Calculated properties

With PBE0-D3(BJ), we obtain for gaseous Zr(NMe2)4(PH3) a magnitude of the dipole moment of 1.70 D, an orbital energy of the HOMO of -5.39 eV, a calculated HOMO-LUMO energy gap of 4.98 eV, a ZPE of 920.3 kJ/mol, a standard-state entropy at 298 K of 687 J/(mol K) and a harmonic wavenumber of the strongest infrared band of 2952 cm-1.
With r2SCAN+rVV10//rev-vdW-DF2, we obtain for the surface reaction SiH3N(CH3)2* → SiH2N(CH3)2* + H* on the Ni-terminated δ-Ni2Si(100) surface (axes b < a < c) (remark: not checked against measurements) a reaction energy with each species adsorbed separately of -0.59 eV.
With r2SCAN+rVV10, we obtain for Na adatom on freestanding h-BN monolayer with a one-ring, six-atom pore, 6 rim atoms each bonded to one H (where it lands) a net atomic charge of Na from Bader analysis of 0.14 e, a Hirshfeld magnetic moment of Na of 0.78 μ_B, a N↑ − N↓ of 1 μ_B, a nearest-neighbor Na–H distance of 3.65 Å, a nearest-neighbor Na–B distance of 4.28 Å and a nearest-neighbor Na–N distance of 4.30 Å.
Calculations on wurtzite-type AlN with calcium substituted on 8.33% and zirconium on 8.33% of the cation sites ((0001) film at -1% biaxial strain, one quasi-random Al40Ca4Zr4N48 cell, single domain) with LDA (remark: the same calculation in r2SCAN+rVV10 missed its lab check) yield an effective piezoelectric coefficient d33,f of a clamped film along the film normal of 5.59 pm/V.
With CCSD(T)//ωB97X-D3(BJ), we obtain for gaseous ScMe2 (name: dimethylscandium) (remark: not checked against measurements) an ionization energy without geometry relaxation of 6.18 eV, an adiabatic ionisation potential (AIP) of 6.08 eV and an electron affinity at the fixed neutral geometry of 0.96 eV.
With scalar-relativistic r2SCAN, we obtain for a single gas-phase pair of neutral Ag and W atoms (lowest electronic state found, positive if the W end is positive) a dipole moment at R = 0.9 Å of 3.01 D, a dipole moment at R = 1 Å of 3.10 D, a dipole moment at R = 1.1 Å of 3.14 D, a dipole moment at R = 1.2 Å of 1.22 D, a dipole moment at R = 1.3 Å of 1.47 D and a dipole moment at R = 1.4 Å of 2.65 D.
Calculations on an O atom (of a hydroxyl; neighbours Zn at 2.00 Å (which has 4 O), Zn at 2.01 Å (4 O), Zn at 2.06 Å (4 O); H at 0.998 Å; 1.0 Å from the defect) at interstitial H (charge -1; as a hydroxyl; nearest metals Zn at 2.4 Å, Zn at 2.4 Å, Zn at 2.5 Å, Zn at 2.5 Å and Ga at 2.6 Å) in amorphous InGaZnO4 of low density (4.75 g/cm³) with LAK ΔSCF on r2SCAN geometries (remark: a learned potential made the glass; it may ionize in a larger cell; metals trap two of the electrons, and in HSE06 such forms are almost never as stable as charge +1; without the cell's charged background, about 0.2 eV higher per unit of positive charge) yield an O 1s XPS binding energy shift vs. the mean over O atoms in the defect-free film of 1.09 eV.
With ωB97M-V//ωB97X-D3(BJ), we obtain for gaseous SeMeCl (name: chloro(methyl)selenium) (remark: not checked against measurements) an ionization energy without geometry relaxation of 8.85 eV, an adiabatic ionisation potential (AIP) of 8.76 eV, an adiabatic electron affinity (EA_a) of 1.43 eV and a vertical detachment energy of the anion of 2.94 eV.